With PET-MAD-S 1.6 (machine-learned potential), we obtain for the point defect Sb_{As}^{0} (site 5 of 5) in Al5Ga2As5Sb2 (R3m, no. 160) (42-atom host supercell, chemical potentials taken from the elemental phases) a formation energy of 0.74 eV. With BLYP, we obtain for the point defect V_{B}^{0} in MoWB (P3m1, no. 156) (27-atom host supercell, chemical potentials taken from the elemental phases) (remark: doubtful: it includes the strain energy of another functional's geometry) a formation energy of 1.37 eV. Calculations on the point defect V_{C}^{0} in Sc2Sr2CAs2 (P-6m2, no. 187) (28-atom host supercell, chemical potentials taken from the elemental phases) with PBEsol yield a formation energy of -0.45 eV. Calculations on the point defect V_{Ga}^{0} in Ga4As3N (P-43m, no. 215) (32-atom host supercell, chemical potentials taken from the elemental phases) with AM05 (remark: doubtful: it includes the strain energy of another functional's geometry) yield a formation energy of 2.46 eV. With MS2, we obtain for the point defect V_{S}^{0} (4-fold site) in ScAgS2 (R3m, no. 160) (28-atom host supercell, chemical potentials taken from the elemental phases) (remark: doubtful: it includes the strain energy of another functional's geometry) a formation energy of 3.11 eV. With PBEsol, we obtain for a neutral O vacancy (next to 1 Hf) in Ba2HfO4 (I4/mmm) (35-atom cell, from the pure elements) a formation energy of 6.36 eV. Calculations on the point defect V_{O}^{0} (site 4 of 8) in Ti3GeO8 (Pm, no. 6) (24-atom host supercell, chemical potentials taken from the elemental phases) with PBE (remark: doubtful: it includes the strain energy of another functional's geometry) yield a formation energy of 3.16 eV. Calculations on a neutral Sb vacancy (next to 3 Ga and 1 In) in In2GaSb3 (P3m1) (24-atom cell, from the pure elements) with PET-OMAD-S (machine-learned potential) yield a formation energy of 2.40 eV. Calculations on a neutral Te vacancy in a sheet of WSeTe (36-atom cell, from the pure elements) with PET-MAD-S 1.6 (machine-learned potential) yield a formation energy of 2.22 eV. Calculations on a neutral As vacancy (next to 3 Al and 1 In) in InGaAlAs3 (P3m1) (24-atom cell, from the pure elements) with PET-OMat-S (machine-learned potential) yield a formation energy of 3.12 eV. Calculations on a neutral Al interstitial in Al4P3Sb (Cm) (32-atom cell, from the pure elements) with r2SCAN yield a formation energy of 3.48 eV. With rSCAN, we obtain for the point defect Mo_{Ta}^{0} (next to 6 N) in MoTaCN (P-6m2, no. 187) (32-atom host supercell, chemical potentials taken from the elemental phases) (remark: doubtful: it includes the strain energy of another functional's geometry) a formation energy of 0.84 eV. Calculations on the point defect Al_{Ti}^{0} in Al2V3TiC2 (P3m1, no. 156) (32-atom host supercell, chemical potentials taken from the elemental phases) with r2SCAN yield a formation energy of 1.73 eV. Calculations on the point defect V_{S}^{0} (site 2 of 2) in Cd5S2SeTe2 (Cm, no. 8) (30-atom host supercell, chemical potentials taken from the elemental phases) with MACE-MPA-0 (machine-learned potential) yield a formation energy of 2.32 eV. With r2SCAN, we obtain for the point defect B_{i}^{0} in Pt3NaB (P6/mmm, no. 191) (30-atom host supercell, chemical potentials taken from the elemental phases) a formation energy of -0.09 eV. Calculations on the point defect Pt_{Bi}^{0} (site 3 of 3) in Bi7Pt4Sb (R3, no. 146) (24-atom host supercell, chemical potentials taken from the elemental phases) with PET-OMat-S (machine-learned potential) yield a formation energy of 1.15 eV. Calculations on a neutral Cu-on-Se antisite in chalcopyrite CuInSe2 (I-42d) (32-atom cell, from the pure elements) with PBEsol yield a formation energy of 2.86 eV. Calculations on the point defect S_{i}^{0} in Ga4Se3S (P3m1, no. 156) (referenced to the elemental phases, 32 atoms per supercell, biaxial ε_∥ = -2.4% in (0001)) with LDA (remark: doubtful: it includes the strain energy of another functional's geometry) yield a formation energy of 1.18 eV. With PBE, we obtain for the point defect O_{i}^{0} in monoclinic TaTe2 (C2/m, no. 12) (tellurium-rich, 27 atoms/cell) (remark: doubtful: it includes the strain energy of another functional's geometry) a formation energy of -0.66 eV. With PET-OMat-S (machine-learned potential), we obtain for a neutral W vacancy in TaWS2Se2 (P-6m2) (24-atom cell, from the pure elements) (remark: doubtful: it includes the strain energy of another functional's geometry) a formation energy of 5.70 eV. With PET-MAD-S 1.6+D3(BJ) (machine-learned potential), we obtain for the point defect Rb_{Cs}^{0} in RbCsH2 (R-3m, no. 166) (28-atom host supercell, chemical potentials taken from the elemental phases) a formation energy of 0.02 eV. Calculations on the point defect V_{F}^{0} in rutile MgF2 (P4_2/mnm, no. 136) (magnesium-rich, 24 atoms/cell) with r2SCAN yield a formation energy of 1.55 eV. Calculations on the point defect V_{S}^{0} (site 2 of 3) in Zr2S3Se (P3m1, no. 156) (24-atom host supercell, chemical potentials taken from the elemental phases) with PET-OMat-S (machine-learned potential) (remark: doubtful: it includes the strain energy of another functional's geometry) yield a formation energy of 1.91 eV. With PBEsol, we obtain for the point defect O_{i}^{0} in rutile-type IrO2 (oxygen-rich, 24 atoms/cell) a formation energy of 3.56 eV. Calculations on the point defect S_{Hg}^{0} (site 1 of 6) in Hg6STe5 (P3m1, no. 156) (36-atom host supercell, chemical potentials taken from the elemental phases) with PET-OMat-S (machine-learned potential) yield a formation energy of 1.62 eV. Calculations on the point defect V_{Si}^{0} (site 2 of 6) in Ni5Pt3Si8 (Cm, no. 8) (32-atom host supercell, chemical potentials taken from the elemental phases) with SevenNet-l3i5 (machine-learned potential) yield a formation energy of 1.26 eV. Calculations on the point defect V_{Pb}^{0} in Pb2GaHg2Pt (R-3m, no. 166) (24-atom host supercell, chemical potentials taken from the elemental phases) with PET-OMat-S (machine-learned potential) yield a formation energy of 0.83 eV. With r2SCAN, we obtain for the point defect V_{Al}^{0} (site 3 of 3) in D023 Al3Zr (I4/mmm, no. 139) (zirconium-rich, 32 atoms/cell) (remark: doubtful: it includes the strain energy of another functional's geometry) a formation energy of 1.15 eV. Calculations on the point defect V_{Na}^{0} in NaCl (chlorine-rich, 54 atoms/cell) with PET-OMat-S (machine-learned potential) yield a formation energy of -1.16 eV. With PBEsol, we obtain for the point defect v_{O}^{0} (next to 1 Li, 1 Mn and 1 V) in V2FeMnLi2O8 (C2/m, no. 12) (42-atom host supercell, chemical potentials taken from the elemental phases) a formation energy of 5.22 eV. Calculations on the point defect As_{Ga}^{0} (site 2 of 2) in AlGa2In2As5 (R3m, no. 160) (40-atom host supercell, chemical potentials taken from the elemental phases) with revPBE (remark: doubtful: it includes the strain energy of another functional's geometry) yield a formation energy of 1.79 eV. With LDA, we obtain for the point defect Te_{Mo}^{0} in α-MoTe2 (biaxially strained by -2% in the (0001) plane, supercell of 24 atoms, tellurium-rich) a formation energy of 2.79 eV.